Within r2SCAN ΔSCF, the S_O-V_O complex in zincite (ZnO) (charge 0, atom: S with 4 Zn at 2.24 to 2.27 Å, part of the defect) (remark: such values missed their lab check, which had only other elements) is found to have a core-level S 2p binding-energy shift (relative to S on O's site at charge 0) of -0.01 eV, an initial-state part of the S 2p shift (relative to S on O's site at charge 0) of 0.08 eV and a final-state (screening) part of the S 2p shift (relative to S on O's site at charge 0) of -0.09 eV.
Within PBEsol ΔSCF on r2SCAN geometries, the S_N-N_i complex in wurtzite GaN (charge 0, atom: S with 1 N at 1.64 Å and 2 Ga at 2.15 to 2.16 Å, part of the defect) (remark: such values missed their lab check, which had only other elements) is found to have a core-level S 2p binding-energy shift (relative to S on N's site at charge +1) of -0.58 eV.
Within r2SCAN ΔSCF, S on Si's site in 4H-SiC (P63mc) (4H polytype, charge 0, on the Si site with 4 C at 1.88 to 1.89 Å, atom: S with 3 C at 1.80 to 1.81 Å, part of the defect) (remark: such values missed their lab check, which had only other elements) is found to have a core-level S 2p binding-energy shift (relative to S on C's site at charge +2) of -0.14 eV, an initial-state part of the S 2p shift (relative to S on C's site at charge +2) of -0.02 eV and a final-state (screening) part of the S 2p shift (relative to S on C's site at charge +2) of -0.12 eV.
Within r2SCAN ΔSCF, the S_O-V_Si complex in α-quartz SiO2 (charge 0, atom: S with 2 O at 1.62 Å and 1 Si at 2.47 Å, part of the defect) (remark: such values missed their lab check, which had only other elements) is found to have a core-level S 2p binding-energy shift (relative to S on O's site at charge 0) of 4.30 eV, an initial-state part of the S 2p shift (relative to S on O's site at charge 0) of 4.30 eV and a final-state (screening) part of the S 2p shift (relative to S on O's site at charge 0) of 0.00 eV.
V_S in tungstenite (WS2) (P63/mmc) (2H polytype, at the measured lattice, charge 0, atom: S with 3 W at 2.37 Å, 3.2 Å from the defect) was studied in r2SCAN ΔSCF (remark: such values missed their lab check, which had only other elements), where its core-level S 2p binding-energy shift (relative to the perfect crystal) equals -0.08 eV, its initial-state part of the S 2p shift (relative to the perfect crystal) equals -0.11 eV and its final-state (screening) part of the S 2p shift (relative to the perfect crystal) equals 0.03 eV.
The B_Si-S_Si complex in c-Si (charge +1, atom: S with 3 Si at 2.33 Å and 1 B at 3.00 Å, part of the defect) was studied in PBEsol ΔSCF on r2SCAN geometries (remark: such values missed their lab check, which had only other elements; one k-point can split like atoms by about 0.3 eV; less sure, as charge may have moved towards the hole), where its core-level S 2p binding-energy shift (relative to S on Si's site at charge 0) equals 0.53 eV.
W_Mo in 2H-MoS2 (P63/mmc) (2H polytype, at the measured lattice, charge 0, atom: S with 1 W at 2.40 Å and 2 Mo at 2.41 Å, 2.4 Å from the defect) was studied in PBEsol ΔSCF on r2SCAN geometries (remark: such values missed their lab check, which had only other elements), where its core-level S 2p binding-energy shift (relative to the perfect crystal) equals 0.05 eV.